Relaxed structures from a DFT study of interstitial O near the interface of amorphous HfO2 on amorphous InGa3Zn2O8

They can include metastable forms and reference structures, such as a clean host or a free molecule. Learned potentials proposed many of the starting structures, and made any amorphous part.

A periodic cell (Ga30Hf40In10O161Zn20, charge +1, net moment 1 μB), relaxed in HSE06:
261
Lattice="11 0 0 0 11 0 0 0 25.96" pbc="T T T"
O 6.15 8.511 0.022
Ga 0.848 4.863 0.182
O 0.647 1.333 0.403
Ga 1.795 9.392 0.524
O 4.197 10.962 0.635
O 0.558 8.054 0.736
Zn 4.505 1.869 0.764
O 4.43 5.875 0.806
O 10.215 5.823 0.905
O 3.395 8.48 0.938
In 9.756 2.423 1.115
O 7.822 9.812 1.324
O 6.569 3.443 1.633
Zn 7.398 0.681 1.704
O 1.734 5.522 1.712
O 7.276 6.079 1.676
Zn 7.051 8.04 1.748
In 9.887 9.797 1.83
O 1.034 10.367 1.953
O 6.169 2.296 2.125
Ga 4.468 9.752 2.067
Ga 1.401 1.29 2.151
O 3.151 2.044 2.172
Zn 5.64 5.132 2.205
Ga 0.329 6.854 2.26
O 0.562 2.99 2.416
O 9.411 7.763 2.422
O 9.357 0.829 2.514
Ga 8.921 5.591 2.543
In 3.296 6.833 2.518
O 8.871 3.712 2.552
Zn 2.612 3.876 2.666
O 5.17 8.055 2.884
O 5.797 10.988 2.945
O 1.582 7.878 3.169
O 4.166 4.943 3.407
O 3.33 10.168 3.456
O 10.586 5.718 3.575
Zn 4.057 0.993 3.674
Ga 1.502 9.667 3.769
Ga 0.198 4.041 3.905
O 10.357 9.661 4.049
O 1.207 0.777 4.099
Zn 8.174 2.887 4.125
O 8.148 6.096 4.261
Ga 6.782 10.659 4.439
In 9.13 7.944 4.517
In 10.147 0.7 4.567
O 1.904 4.142 4.601
O 7.163 8.89 4.604
Ga 5.501 7.931 4.704
O 3.334 6.859 4.899
O 8.075 0.955 4.989
O 10.122 2.985 5.026
O 6.664 3.598 5.017
Ga 3.41 5.04 5.195
O 3.768 1.918 5.271
Ga 7.195 5.24 5.542
O 1.649 9.342 5.625
O 5.851 6.454 5.687
O 5.91 0.181 5.957
In 1.978 1.266 6.034
Zn 5.14 2.919 6.118
Ga 2.75 8.018 6.149
O 4.58 8.683 6.3
O 9.762 7.89 6.473
O 10.853 0.337 6.599
Zn 0.05 9.31 6.729
Ga 7.436 1.016 6.82
Ga 10.446 3.392 6.827
O 4.11 4.507 6.824
Ga 4.753 10.359 7.101
O 7.944 5.182 7.246
O 1.083 2.674 7.277
O 10.541 5.14 7.29
O 3.061 0.013 7.407
Zn 5.65 7.218 7.414
O 6.343 2.301 7.547
O 9.116 2.314 7.603
Ga 9.121 6.606 7.63
O 2.035 7.438 7.732
O 8.354 10.716 7.791
Ga 9.937 0.63 8.228
O 7.407 7.632 8.204
Zn 0.913 5.898 8.301
O 5.821 10.398 8.571
In 7.693 3.598 8.672
O 0.417 9.805 8.686
Ga 4.209 4.654 8.765
O 4.543 6.646 8.882
Ga 7.458 9.386 8.858
Ga 2.217 10.335 8.911
Zn 1.771 2.657 9.014
O 3.77 2.864 9.143
Zn 5.46 1.546 9.173
O 10.198 6.883 9.22
O 6.014 4.625 9.537
Ga 2.853 7.38 9.46
O 2.374 5.452 9.595
O 3.474 9.168 9.577
O 1.943 0.78 9.963
Ga 10.729 8.682 10.032
O 9.902 0.977 10.051
O 7.171 2.046 10.082
O 8.947 9.299 10.13
In 6.31 6.62 10.199
O 8.856 4.152 10.437
O 6.419 8.815 10.467
O 1.347 7.819 10.608
O 4.817 0.687 10.748
O 1.11 3.143 10.747
Ga 9.547 5.855 10.687
Ga 4.868 9.871 10.69
Ga 8.297 0.93 11.014
Zn 0.491 0.438 11.146
In 3.312 1.983 11.202
O 8.133 6.844 11.163
Ga 1.838 4.791 11.406
Zn 7.248 3.469 11.566
O 3.53 4.001 11.687
O 10.968 5.311 11.693
Ga 7.944 8.796 11.678
O 5.077 6.652 11.869
O 0.094 9.586 11.852
In 10.284 3.131 12.039
O 7.681 10.675 12.2
O 4.533 9.361 12.396
O 8.364 2.092 12.498
Ga 4.717 5.037 12.534
Ga 1.137 8.018 12.499
O 10.991 1.28 12.824
O 2.107 6.302 12.821
O 2.812 0.933 12.914
O 6.219 4.098 12.976
Zn 5.695 8.033 13.192
O 1.278 3.703 13.331
O 10.593 7.39 13.407
O 7.599 8.229 13.363
Zn 10.388 10.403 13.466
Zn 3.451 10.209 13.626
O 9.709 4.182 13.816
Hf 0.252 5.504 13.872
Hf 7.417 0.787 14.089
Hf 1.572 1.927 14.104
O 2.11 8.6 14.055
O 4.297 5.222 14.376
Zn 8.921 7.446 14.527
O 5.734 2.007 14.72
Hf 3.179 6.905 14.709
O 8.928 10.667 14.725
Hf 5.738 3.997 15.048
O 4.921 7.916 14.968
O 0.534 10.777 15.058
O 8.477 2.115 15.336
O 6.128 10.6 15.266
O 1.66 5.66 15.365
O 3.037 2.422 15.499
O 3.295 10.566 15.522
O 7.33 5.034 15.599
O 10.079 5.926 15.617
O 0.411 2.177 15.76
Hf 9.136 4.068 15.814
Hf 9.947 0.831 16.102
Hf 4.607 0.959 16.116
Hf 1.573 9.438 16.147
O 7.956 7.861 16.158
Hf 6.169 8.839 16.417
O 2.704 7.66 16.594
O 10.995 8.091 16.708
O 5.414 3.946 17.039
O 10.957 4.096 17.064
Hf 0.675 6.182 17.074
Hf 1.831 2.969 17.15
O 10.106 10.365 17.497
O 5.959 1.201 17.611
O 5.484 7.177 17.555
O 8.444 4.263 17.731
Hf 9.134 8.474 17.738
Hf 6.847 5.607 17.802
O 9.534 1.82 17.88
O 3.505 1.856 17.884
O 4.939 9.709 17.896
O 7.486 9.671 17.889
O 2.164 10.059 17.89
O 2.175 4.812 18.008
Hf 3.682 8.073 18.422
O 1.062 1.75 18.556
O 8.236 6.829 18.694
Hf 5.283 2.823 18.796
Hf 10.054 3.633 18.906
O 10.75 5.745 18.913
O 1.656 7.496 18.985
Hf 10.075 0.405 19.244
Hf 6.403 10.913 19.191
Hf 2.679 0.474 19.302
O 6.086 4.748 19.432
O 10.126 8.409 19.544
O 3.836 6.44 19.66
O 6.909 2.091 19.816
Hf 1.775 5.606 19.907
O 4.633 0.92 19.983
O 3.276 9.402 20.079
O 8.352 10.793 20.094
O 0.785 10.765 20.161
O 0.738 3.877 20.317
O 8.874 4.508 20.307
O 4.197 3.423 20.431
Hf 9.453 6.49 20.445
O 9.885 2.057 20.45
Hf 0.956 8.753 20.495
O 6.135 9.716 20.89
O 2.377 1.567 21.131
Hf 4.734 5.315 21.152
Hf 7.58 3.264 21.29
O 0.396 6.768 21.266
O 8.062 7.671 21.349
Hf 0.579 2.263 21.51
O 2.657 5.578 21.731
Hf 4.375 9.023 21.842
Hf 8.09 9.626 21.776
O 10.254 9.485 21.899
Hf 4.22 1.984 21.974
O 6.615 4.906 22
O 5.279 7.158 22.015
O 2.278 8.415 22.113
O 6.219 2.143 22.538
O 4.258 10.945 22.511
O 9.104 5.714 22.554
O 8.692 2.762 22.923
O 4.214 3.947 22.892
Hf 7.204 6.687 22.957
Hf 1.621 6.753 23.046
O 0.503 3.445 23.117
O 0.419 0.937 23.233
O 7.077 8.753 23.429
O 8.651 10.731 23.471
Hf 10.663 10.143 23.709
Hf 9.695 4.296 23.818
O 0.314 8.19 23.904
O 3.173 1.688 24.038
O 4.197 8.89 23.987
Hf 7.1 2.202 24.419
O 3.078 6.335 24.404
O 0.291 5.773 24.493
O 5.757 5.966 24.531
Hf 3.918 10.818 24.519
O 6.094 0.3 24.737
Hf 1.276 2.157 24.672
Hf 4.121 4.497 24.736
O 8.362 6.844 24.775
O 1.894 10.308 24.92
O 8.015 3.988 24.979
Hf 7.501 9.89 25.086
Hf 10.194 7.362 25.345
O 5.378 2.991 25.395
Hf 4.568 7.464 25.378
O 10.671 3.478 25.53
O 2.329 3.816 25.492
O 9.635 9.443 25.47
Zn 7.279 5.542 25.788
O 8.215 1.333 25.937

A periodic cell (Ga30Hf40In10O161Zn20), relaxed in HSE06:
261
Lattice="11 0 0 0 11 0 0 0 25.96" pbc="T T T"
O 6.306 8.372 0.009
Ga 0.887 4.83 0.156
O 1.325 1.288 0.4
Ga 1.799 9.34 0.559
O 4.508 5.752 0.736
O 4.29 10.994 0.653
O 0.589 7.976 0.776
O 10.268 5.807 0.937
O 3.457 8.466 0.912
Zn 4.744 1.892 0.996
In 9.62 2.439 1.054
O 7.675 9.934 1.357
Zn 7.238 0.819 1.747
O 1.826 5.444 1.672
O 7.182 5.856 1.715
Zn 7.08 7.954 1.792
In 9.754 9.831 1.835
O 0.974 10.339 1.954
Zn 5.699 4.581 2.09
Ga 4.471 9.775 2.089
O 6.204 2.615 2.152
Ga 0.499 6.727 2.244
Ga 1.478 1.248 2.323
O 3.197 2.033 2.281
O 0.523 2.889 2.373
In 3.46 6.76 2.435
O 9.061 7.768 2.351
O 9.302 0.868 2.485
Ga 8.897 5.602 2.533
O 8.884 3.715 2.557
Zn 2.644 3.848 2.69
O 5.192 8.078 2.879
O 5.749 0.031 3.021
O 1.7 7.812 3.133
O 4.229 4.924 3.381
O 3.278 10.191 3.432
O 10.6 5.732 3.532
Zn 7.534 2.865 3.628
Ga 1.469 9.6 3.738
Zn 4.093 0.991 3.773
Ga 0.142 3.997 3.843
O 10.278 9.64 3.993
O 1.159 0.712 4.146
O 8.194 6.04 4.302
In 10.061 0.781 4.517
O 1.882 4.217 4.531
In 9.048 7.946 4.497
Ga 6.745 10.614 4.488
Ga 5.426 7.852 4.718
O 7.088 8.852 4.685
O 3.443 6.879 4.899
O 8.007 0.938 4.96
O 10.237 2.935 5.04
O 6.596 3.56 5.106
Ga 3.422 5.038 5.157
O 3.682 1.922 5.342
Ga 7.22 5.186 5.556
O 1.593 9.263 5.588
O 5.892 6.421 5.724
O 5.859 0.204 5.987
In 1.896 1.221 6.07
Ga 2.749 8.004 6.148
Zn 5.055 2.917 6.194
O 4.562 8.674 6.338
O 9.724 7.889 6.455
O 10.795 0.313 6.577
Zn 0.007 9.309 6.708
Ga 7.426 1.082 6.776
Ga 10.44 3.395 6.803
O 4.04 4.528 6.837
Ga 4.73 10.353 7.126
O 1.037 2.631 7.333
O 10.541 5.138 7.294
O 7.946 5.178 7.275
Zn 5.659 7.218 7.422
O 3.013 10.961 7.405
O 6.312 2.311 7.58
O 9.082 2.325 7.578
Ga 9.122 6.604 7.622
O 2.039 7.423 7.731
O 8.296 10.756 7.799
Ga 9.899 0.65 8.206
O 7.402 7.639 8.232
Zn 0.918 5.889 8.294
O 5.773 10.382 8.616
In 7.685 3.602 8.683
O 0.409 9.793 8.676
Ga 4.199 4.668 8.776
O 4.542 6.653 8.895
Ga 7.444 9.403 8.862
Ga 2.197 10.32 8.931
Zn 1.774 2.656 9.034
Zn 5.469 1.534 9.192
O 3.768 2.872 9.156
O 10.195 6.889 9.214
Ga 2.85 7.382 9.463
O 6.008 4.635 9.554
O 2.372 5.456 9.605
O 3.458 9.166 9.609
O 1.954 0.775 9.979
O 9.901 0.99 10.036
Ga 10.721 8.684 10.024
O 7.176 2.055 10.099
O 8.947 9.313 10.131
In 6.32 6.635 10.198
O 8.863 4.157 10.445
O 6.428 8.825 10.486
O 1.336 7.824 10.607
Ga 9.553 5.863 10.683
Ga 4.872 9.881 10.688
O 4.827 0.7 10.777
O 1.122 3.146 10.768
Ga 8.308 0.938 11.018
Zn 0.482 0.454 11.141
In 3.318 1.996 11.211
O 8.144 6.851 11.173
Ga 1.844 4.804 11.414
Zn 7.253 3.477 11.574
O 3.536 4.018 11.696
O 10.978 5.327 11.689
Ga 7.954 8.805 11.683
O 5.094 6.672 11.878
O 0.097 9.607 11.851
In 10.291 3.146 12.041
O 7.695 10.687 12.209
O 4.543 9.378 12.403
O 8.377 2.101 12.502
Ga 4.725 5.057 12.534
Ga 1.144 8.043 12.496
O 0.006 1.299 12.828
O 2.114 6.326 12.819
O 2.832 0.958 12.934
O 6.216 4.104 12.978
Zn 5.706 8.055 13.205
O 1.284 3.729 13.341
O 10.601 7.419 13.402
O 7.612 8.243 13.37
Zn 10.401 10.419 13.471
Zn 3.471 10.231 13.637
O 9.711 4.212 13.8
Hf 0.257 5.534 13.865
Hf 7.427 0.801 14.095
Hf 1.585 1.953 14.112
O 2.119 8.625 14.055
O 4.299 5.249 14.375
Zn 8.929 7.471 14.543
O 5.746 2.022 14.724
Hf 3.186 6.935 14.712
O 8.94 10.688 14.73
O 4.927 7.946 14.98
Hf 5.73 4.014 15.05
O 0.542 10.794 15.062
O 8.491 2.139 15.33
O 6.141 10.618 15.283
O 1.661 5.693 15.356
O 3.052 2.458 15.507
O 3.311 10.591 15.532
O 7.319 5.063 15.576
O 10.075 5.961 15.602
O 0.433 2.188 15.77
Hf 9.126 4.104 15.791
Hf 9.957 0.856 16.106
Hf 4.621 0.986 16.129
O 7.962 7.904 16.17
Hf 1.583 9.461 16.155
Hf 6.171 8.865 16.448
O 2.704 7.68 16.601
O 10.998 8.12 16.713
O 5.421 3.944 17.035
O 10.957 4.126 17.04
Hf 0.68 6.21 17.07
Hf 1.839 2.999 17.16
O 10.105 10.392 17.502
O 5.961 1.198 17.631
O 5.481 7.189 17.556
O 8.438 4.285 17.697
Hf 6.844 5.631 17.807
Hf 9.14 8.499 17.759
O 9.528 1.84 17.878
O 3.509 1.88 17.893
O 4.946 9.712 17.934
O 7.492 9.692 17.93
O 2.173 10.088 17.89
O 2.174 4.852 18.001
Hf 3.675 8.096 18.442
O 1.054 1.782 18.557
O 8.235 6.852 18.689
Hf 5.295 2.837 18.807
Hf 10.046 3.66 18.879
O 10.747 5.786 18.892
O 1.656 7.54 19.005
Hf 10.072 0.426 19.249
Hf 2.687 0.498 19.312
Hf 6.422 10.935 19.25
O 6.074 4.775 19.418
O 10.13 8.452 19.567
O 3.833 6.466 19.678
O 6.925 2.098 19.815
Hf 1.779 5.651 19.914
O 4.643 0.928 19.992
O 3.271 9.427 20.1
O 8.38 10.811 20.145
O 8.842 4.524 20.238
O 0.782 10.796 20.156
O 0.726 3.923 20.275
O 9.856 2.097 20.447
O 4.208 3.444 20.428
Hf 9.463 6.494 20.437
Hf 0.953 8.79 20.544
O 6.172 9.753 20.971
O 2.382 1.632 21.081
Hf 4.738 5.324 21.172
Hf 7.617 3.269 21.298
O 0.407 6.795 21.27
O 8.094 7.697 21.34
Hf 0.57 2.306 21.465
O 2.651 5.591 21.742
Hf 8.172 9.639 21.848
Hf 4.391 9.046 21.86
Hf 4.213 2 21.984
O 6.631 4.904 21.981
O 5.317 7.178 22.017
O 10.307 9.514 21.971
O 2.289 8.433 22.155
O 9.127 5.667 22.442
O 6.22 2.142 22.506
O 4.209 10.954 22.51
O 4.244 3.973 22.885
Hf 7.252 6.672 22.932
O 8.65 2.84 22.984
O 0.503 0.915 23.097
O 0.417 3.486 23.075
Hf 1.628 6.767 23.071
O 7.282 8.688 23.525
O 8.716 10.766 23.55
Hf 10.725 10.185 23.816
Hf 9.628 4.402 23.913
O 3.149 1.705 23.955
O 0.282 8.186 23.952
O 4.324 8.929 24.007
Hf 7.069 2.182 24.412
O 3.12 6.377 24.393
Hf 1.236 2.203 24.537
O 0.313 5.769 24.506
O 5.812 5.958 24.476
Hf 3.903 10.857 24.539
O 6.054 0.292 24.651
O 8.521 6.433 24.703
Hf 4.14 4.495 24.754
O 1.931 10.17 24.903
O 8.081 3.839 25.189
Hf 7.5 9.965 25.17
O 5.401 3.003 25.4
O 2.331 3.839 25.386
Hf 10.184 7.345 25.397
Hf 4.649 7.461 25.352
O 10.731 3.433 25.557
O 9.58 9.354 25.558
O 0.025 0.885 25.84
Zn 7.207 5.439 25.814
O 8.116 1.22 25.914

A periodic cell (Ga30Hf40In10O161Zn20), relaxed in HSE06:
261
Lattice="11 0 0 0 11 0 0 0 25.96" pbc="T T T"
O 6.22 8.463 0.012
Ga 0.856 4.864 0.124
O 7.939 1.843 0.373
O 0.644 1.412 0.485
Ga 1.773 9.411 0.567
O 4.335 0.022 0.684
O 4.48 5.785 0.739
O 10.273 5.891 0.923
O 0.362 8.219 0.892
O 3.398 8.491 0.898
Zn 4.801 1.928 0.997
O 7.801 10.003 1.204
In 9.864 2.554 1.268
O 1.801 5.547 1.619
O 7.168 5.868 1.683
Zn 7.055 7.991 1.736
In 9.821 9.79 1.831
Zn 7.314 0.75 1.903
O 1.076 10.412 1.99
Zn 5.648 4.637 2.054
Ga 4.488 9.791 2.092
Ga 1.444 1.315 2.205
O 3.167 2.067 2.216
Ga 0.498 6.8 2.239
O 6.096 2.711 2.251
In 3.447 6.797 2.433
O 8.94 7.792 2.386
O 9.374 0.872 2.497
O 0.619 3.076 2.493
O 8.912 3.814 2.635
Ga 8.862 5.699 2.565
Zn 2.608 3.886 2.734
O 5.209 8.104 2.856
O 5.822 0.043 3.031
O 1.723 7.874 3.115
O 4.197 4.977 3.388
O 3.369 10.208 3.496
Zn 7.477 3 3.597
O 10.584 5.866 3.555
Zn 4.093 1.065 3.713
Ga 1.539 9.672 3.743
Ga 0.147 4.15 3.96
O 10.28 9.641 3.98
O 1.171 0.767 4.119
O 8.17 6.073 4.342
In 10.083 0.797 4.53
In 9.024 7.984 4.526
O 1.885 4.365 4.602
Ga 6.735 10.632 4.56
Ga 5.4 7.868 4.718
O 7.055 8.867 4.745
O 3.475 6.965 4.894
O 8.037 0.916 5
O 10.256 2.985 5.067
O 6.63 3.569 5.17
Ga 3.464 5.118 5.183
O 3.681 1.992 5.292
Ga 7.21 5.214 5.601
O 1.604 9.312 5.591
O 5.86 6.429 5.736
O 5.844 0.273 6.02
In 1.91 1.272 6.04
Zn 5.054 2.93 6.202
Ga 2.762 8.062 6.164
O 4.57 8.714 6.376
O 9.728 7.916 6.473
O 10.799 0.334 6.583
Zn 0.01 9.334 6.699
Ga 7.447 1.136 6.794
Ga 10.44 3.408 6.834
O 4.054 4.556 6.853
Ga 4.731 10.394 7.151
O 1.044 2.647 7.339
O 7.944 5.211 7.313
O 10.539 5.157 7.306
O 3.014 0.016 7.401
Zn 5.659 7.259 7.428
O 6.31 2.343 7.604
O 9.079 2.338 7.598
Ga 9.124 6.633 7.642
O 2.044 7.438 7.727
O 8.289 10.781 7.817
Ga 9.903 0.653 8.214
O 7.405 7.666 8.231
Zn 0.932 5.899 8.286
O 5.768 10.406 8.646
In 7.68 3.623 8.702
O 0.407 9.806 8.678
Ga 4.201 4.684 8.785
O 4.546 6.673 8.902
Ga 7.445 9.424 8.868
Ga 2.192 10.345 8.913
Zn 1.783 2.662 9.037
Zn 5.469 1.562 9.211
O 3.771 2.885 9.164
O 10.202 6.903 9.229
Ga 2.856 7.4 9.462
O 6.002 4.645 9.579
O 2.378 5.467 9.605
O 3.454 9.19 9.585
O 1.952 0.784 9.983
O 9.906 0.997 10.042
Ga 10.725 8.689 10.024
O 7.18 2.069 10.111
O 8.949 9.324 10.133
In 6.317 6.645 10.203
O 8.868 4.163 10.458
O 6.425 8.828 10.487
O 1.346 7.827 10.61
Ga 9.557 5.869 10.692
Ga 4.872 9.9 10.668
O 4.834 0.719 10.798
O 1.123 3.155 10.769
Ga 8.31 0.942 11.018
Zn 0.484 0.442 11.139
In 3.312 1.999 11.218
O 8.144 6.857 11.171
Ga 1.846 4.809 11.412
Zn 7.259 3.48 11.588
O 3.532 4.014 11.71
O 10.977 5.327 11.699
Ga 7.951 8.809 11.677
O 5.083 6.663 11.879
O 0.092 9.591 11.85
In 10.29 3.144 12.04
O 7.686 10.688 12.2
O 4.522 9.371 12.375
O 8.374 2.096 12.509
Ga 4.732 5.047 12.539
Ga 1.138 8.024 12.495
O 10.987 1.284 12.818
O 2.11 6.308 12.824
O 2.808 0.934 12.919
O 6.233 4.115 12.993
Zn 5.693 8.06 13.18
O 1.27 3.709 13.344
O 10.595 7.398 13.41
O 7.598 8.245 13.36
Zn 10.387 10.404 13.46
Zn 3.447 10.208 13.616
O 9.703 4.195 13.813
Hf 0.252 5.51 13.878
Hf 7.415 0.789 14.082
Hf 1.563 1.926 14.099
O 2.11 8.601 14.051
O 4.301 5.224 14.383
Zn 8.924 7.455 14.512
O 5.731 2.011 14.709
Hf 3.182 6.908 14.705
O 8.926 10.665 14.714
O 4.923 7.919 14.957
O 0.54 10.779 15.047
Hf 5.737 3.998 15.056
O 8.475 2.115 15.329
O 6.124 10.597 15.254
O 1.665 5.664 15.366
O 3.035 2.422 15.487
O 3.294 10.559 15.515
O 7.33 5.028 15.617
O 10.083 5.924 15.621
O 0.404 2.177 15.75
Hf 9.143 4.064 15.815
Hf 9.946 0.828 16.088
Hf 4.6 0.957 16.096
O 7.961 7.871 16.133
Hf 1.572 9.436 16.145
Hf 6.168 8.83 16.409
O 2.718 7.663 16.59
O 0.004 8.084 16.697
O 5.403 3.938 17.045
Hf 1.833 2.964 17.138
O 10.966 4.093 17.054
Hf 0.688 6.18 17.081
O 5.5 7.155 17.549
O 10.111 10.355 17.471
O 5.942 1.187 17.589
O 8.456 4.24 17.73
Hf 9.134 8.464 17.718
Hf 6.857 5.578 17.812
O 3.495 1.844 17.868
O 9.536 1.812 17.858
O 4.939 9.685 17.89
O 7.485 9.663 17.872
O 2.148 10.063 17.886
O 2.183 4.795 18.002
Hf 3.696 8.046 18.426
O 1.054 1.749 18.539
O 8.254 6.81 18.659
Hf 5.263 2.801 18.795
Hf 10.08 3.617 18.901
O 10.77 5.723 18.912
O 1.669 7.47 18.969
Hf 10.083 0.395 19.219
Hf 6.4 10.911 19.173
Hf 2.672 0.469 19.297
O 6.134 4.685 19.45
O 10.137 8.389 19.514
O 3.847 6.401 19.643
O 6.905 2.05 19.776
Hf 1.787 5.584 19.912
O 4.618 0.914 19.964
O 3.273 9.389 20.072
O 8.365 10.766 20.056
O 0.777 10.755 20.158
O 0.745 3.861 20.332
O 8.896 4.504 20.288
O 9.898 2.041 20.417
O 4.176 3.428 20.423
Hf 9.472 6.482 20.439
Hf 0.968 8.739 20.484
O 6.123 9.719 20.866
O 2.359 1.56 21.118
Hf 7.545 3.295 21.215
Hf 4.722 5.315 21.182
O 0.42 6.761 21.256
O 8.015 7.619 21.28
Hf 0.56 2.237 21.524
O 2.662 5.586 21.737
Hf 8.074 9.564 21.703
Hf 4.369 9.048 21.863
O 10.293 9.363 21.869
Hf 4.18 2.002 21.989
O 6.612 4.923 21.986
O 5.246 7.173 22.006
O 2.285 8.431 22.115
O 6.192 2.182 22.478
O 9.137 5.751 22.518
O 4.263 10.969 22.529
O 8.69 2.8 22.811
O 4.217 3.965 22.894
Hf 7.208 6.676 22.956
O 0.502 3.408 23.133
Hf 1.635 6.768 23.058
O 0.411 0.899 23.232
O 8.663 10.654 23.324
O 7.067 8.724 23.384
Hf 10.633 10.104 23.655
Hf 9.688 4.302 23.772
O 3.156 1.708 24.003
O 0.417 8.219 24.002
O 4.214 8.941 24.019
Hf 7.074 2.244 24.322
O 3.076 6.36 24.412
O 0.279 5.783 24.462
O 5.76 5.988 24.474
Hf 3.955 10.883 24.571
O 6.091 0.351 24.688
Hf 1.263 2.116 24.695
O 7.976 4.044 24.831
Hf 4.116 4.489 24.768
O 8.387 6.797 24.764
Hf 7.506 9.928 25.034
O 1.941 10.41 25.019
O 8.534 1.038 25.273
O 5.394 3.038 25.399
O 2.301 3.808 25.444
Hf 10.179 7.364 25.357
Hf 4.602 7.475 25.352
O 9.582 9.396 25.367
O 10.628 3.504 25.533
Zn 7.239 5.52 25.78
